Computed values

crystal & space group & system & theory & remark & result \\
\hline
Rh$_7$V & P$\bar{6}$m2 & - & optB86b-vdW & - & calculated energy gap 0.00 eV \\
AuSb$_3$Sr$_2$Zn$_2$ & P6$_3$/mmc & at 0.5 GPa & GGA-PBEsol & - & cell volume per atom 26.7 A^3/atom \\
C$_8$H$_7$NTe$_2$ & P2$_1$ & - & r2SCAN+D3(BJ) & - & cell volume per atom 13.1 A^3/atom \\
BaIrK$_2$O$_4$ & I$\bar{4}$m2 & - & M06-SX & - & calculated energy gap 2.95 eV \\
AlGaHfMgO$_6$ & R3 & - & WC & - & conduction-band effective mass 0.41 m0 \\
B6N5Sb & Cm & - & GFN1-xTB (tight binding) & - & calculated energy gap 0.00 eV \\
MgSe$_5$Te$_2$Zn$_6$ & R3m & +1.6% biaxial strain in the (0001) plane & r2SCAN meta-GGA & - & conduction-band effective mass 0.13 m0 \\
CaB$_2$O$_4$ (calcium metaborate) & Cccm & - & HSE06 hybrid DFT & - & conduction-band effective mass 1.02 m0 \\
Br$_6$CaGe & Fm$\bar{3}$m & - & r2SCAN meta-GGA & doubtful: the gap is so narrow that the bands may be inverted & conduction-band effective mass 0.28 m0 \\
Co$_4$Cu$_3$ & I4/mmm & -3% uniaxial strain along [100] & mBEEF & - & calculated energy gap 0.00 eV \\
Co$_3$Pd$_2$ & P4/mmm & - & LDA (VWN) & - & near-Fermi-level density of states (DOS, window half-width ≈ 0.2 eV) 1.257 states/eV per atom; spin polarization near the Fermi level -73.01 %; largest local spin magnetic moment μ$_{spin}$ 1.890 μ_B \\
Ag$_5$Cu & Cmmm & +3% biaxial strain in the (001) plane, other dimensions held & r2SCAN meta-GGA & doubtful: the k-mesh, or the interpolation on it, may be too coarse & near-Fermi-level density of states (DOS, window half-width ≈ 0.2 eV) 0.286 states/eV per atom \\
Zr5Al3 & I4/mcm & - & EAM (force field) & - & cell volume per atom 21.5 A^3/atom \\
AlFeGe & I4mm & - & MS1 & - & magnetization M 0.33 Bohr magnetons per atom \\
Pb$_5$Se$_7$SnZn & R3m & -1% uniaxial strain along [0001] & r2SCAN meta-GGA & - & length of lattice vector a 4.265 Å; length of lattice vector c 73.71 Å; crystallographic density D$_x$ 7.608 g/cm3; nearest-neighbor distance averaged over all atoms 2.938 Å; min. Zn–1NN distance 2.697 Å; distance from Zn to its farthest first-shell neighbor 2.943 Å \\
Ag$_8$Al & I4/mmm & - & HSE06 hybrid DFT & doubtful & near-Fermi-level density of states (DOS, window half-width ≈ 0.2 eV) 0.250 states/eV per atom \\